Computed values

| compound | symmetry | case | functional | remark | result | measured |
|---|---|---|---|---|---|---|
| Br6Cu2Te | R-3 | nanosheet, 1-layer | HISS | - | E_vac − E_VBM 7.15 eV | - |
| Ge2Mn2Y | I4/mmm | neutral Y monovacancy (V_Y), supercell of 25 atoms | r2SCAN meta-GGA | - | N(E) within ~0.4 eV of EF 0.484 states/eV per atom; spin polarization near the Fermi level -26.28 %; net spin magnetic moment per cell 38.04 μB; maximum local spin moment 3.874 μB | - |
| TiS | P63/mmc | Sb substituting for Ti, 1 in 18 | PET-OMat-S (machine-learned potential) | - | energy of substitution 5.14 eV | - |
| ilmenite-type ZnGeO3 | R-3 | - | HSE06 hybrid DFT | - | calculated maximum bandgap in the neighbourhood of the Fermi energy 4.444 eV; calculated energy separation between the highest filled and lowest empty states 4.444 eV | - |
| Ga3Ge2PtSr3 | P-62m | - | DFT (PBEsol) | - | cell parameter a 7.171 Å; c 4.469 Å; calculated density 6.777 g/cm^3; average nearest-neighbor distance ⟨dNN⟩ 2.870 Å; smallest interatomic separation 2.761 Å | - |
| BaSiP2O8 | C2/m | As substituting for P, 1 in 8 | r2SCAN+D3(BJ) | - | calculated maximum bandgap in the neighbourhood of the Fermi energy 5.730 eV; calculated energy separation between the highest filled and lowest empty states 5.730 eV | - |
| C5Hf2Nb2V | R-3m | neutral C monovacancy (v_C) (next to 6 Hf), supercell of 40 atoms | HSE12s | - | N(E) within ~0.4 eV of EF 0.284 states/eV per atom | - |
| Mn2FePdNi2 | P4mm | - | DFT (PBEsol) | - | ΔHf 0.03 eV atom⁻¹ | - |
| wurtzite AsGa | P63mc | Bi incorporated on the As sublattice (Bi_As), 1/24 substitution | HSE12 | - | calculated maximum bandgap in the neighbourhood of the Fermi energy 1.569 eV; calculated energy separation between the highest filled and lowest empty states 1.569 eV | AsGa (phase not stated): band gap = 1.5 eV (p-type, from I-V curves on (110) surface, scanning tunneling spectroscopy) |
| FeCl3 | P1 | - | r2SCAN+D3(BJ) | - | maximum local spin moment 3.795 μB | FeCl3 (R-3): ordered moment = 4.3 μB (for Fe, 4.2 K) |
| CaO10V4 | Pm | Ti incorporated on the vanadium sublattice (Ti_V) (site 2 of 4), 1/8 substitution | r2SCAN meta-GGA | - | energy of substitution -1.35 eV | - |
| HfS | I41md | (110) surface plane, 8.3 Å slab | r2SCAN+D3(BJ) | doubtful: the gap is so narrow that the bands may be crossed or inverted | calculated minimum direct energy gap 0.102 eV | - |
| Cu2S3Si | Cmc21 | Ga incorporated on the Cu sublattice (Ga_Cu), 1/12 substitution | r2SCAN+rVV10 | - | energy of substitution 1.79 eV | - |
| HfTiSi4 | Pmma | - | optB88-vdW | - | N(E) within ~0.4 eV of EF 0.272 states/eV per atom | - |
| Cd3Hg2Te6Zn | P1 | Bi incorporated on the Te sublattice (Bi_Te) (site 6 of 6), 1/18 substitution | r2SCAN meta-GGA | - | cell parameter a 4.569 Å; unit cell dimension b 9.194 Å; c 10.29 Å; average distance from the dopant site to its 4 nearest neighbors 2.793 Å; ΔV_atom/V_atom 0.213 % | - |
| As2CaCu2Sr | P-3m1 | (11-20) surface plane, 8.3 Å slab | HSE06 hybrid DFT | - | average nearest-neighbor distance ⟨dNN⟩ 2.578 Å; film thickness (nucleus to nucleus) 6.375 Å; smallest interatomic separation 2.332 Å | - |
| Ga2In2Se3Te | - | neutral Se monovacancy (V_Se) (site 3 of 3) in a sheet, 32-atom simulation cell, with respect to the elemental phases | HSE06 hybrid DFT | doubtful: it includes the strain energy of another functional's geometry | formation energy E_f 2.40 eV | - |
| O2V | I4/m | (100) surface plane, 15.0 Å slab | HSE03 | - | E_vac − E_VBM 6.49 eV | - |
| WTi5C4Si2 | P3m1 | neutral Ti vacancy (site 3 of 5), 48-atom cell | HISS | - | N(E) within ~0.4 eV of EF 0.196 states/eV per atom | - |
| MoNbSe4 | C2/m | nanosheet, 1-layer | mBEEF | - | N(E) within ~0.2 eV of EF 0.539 states/eV per atom | - |
| Al3Mg3RhSi2 | P-62m | (10-10) surface plane, 17.4 Å slab | r2SCAN+SOC | - | calculated VBM–CBM gap 0.00 eV | - |
| AsRhZr | F-43m | - | GAM | - | polycrystalline P-wave velocity 5.048 km s⁻¹; transverse elastic wave velocity in the polycrystal 2.591 km s⁻¹; Debye temperature from elastic constants 323.7 K | - |
| GaO2PS2 | P1 | Sb incorporated on the S sublattice (Sb_S) (site 1 of 2), 1/12 substitution | r2SCAN0 | - | calculated maximum bandgap in the neighbourhood of the Fermi energy 2.859 eV; calculated energy separation between the highest filled and lowest empty states 2.859 eV; net spin magnetic moment per cell 1 μB; maximum local spin moment 0.568 μB | - |
| C5Si2Ti2W | R3m | - | r2SCAN meta-GGA | doubtful: the average over energy may be far from the value at the Fermi level itself, and can even change the other way | N(E) within ~0.4 eV of EF 0.266 states/eV per atom | - |